According to r2SCAN+rVV10, initially bare Ta(110), after adsorbing 4.3 Cl per nm² (0.92 nm² cell) (remark: from a provisional projection) has a mean Cl-Ta ICOHP (added Cl bonded to 3 Ta) of -2.48 eV and a mean Cl-Ta bond order ICOBI (added Cl bonded to 3 Ta) of 0.34.